DFT results

PBEsol on r2SCAN geometries run on ZrC (No. 225), Sb impurity, rich limits set by the pure elements or spontaneous vacancies, ignoring other compounds (remark: the same calculation in r2SCAN missed its lab check) finished: Q (V_C mechanism, equilibrium, Zr-rich, from the most stable site) = 3.17 eV, activation energy for C-vacancy-mediated diffusion at equilibrium under C-rich conditions, referenced to the most stable site = 4.52 eV
r2SCAN run on TiC (No. 225), Sb impurity, rich limits set by the pure elements or spontaneous vacancies, ignoring other compounds (remark: this method missed its lab check) finished: Q (V_C mechanism, equilibrium, Ti-rich, from the most stable site) = 2.98 eV, activation energy for C-vacancy-mediated diffusion at equilibrium under C-rich conditions, referenced to the most stable site = 5.38 eV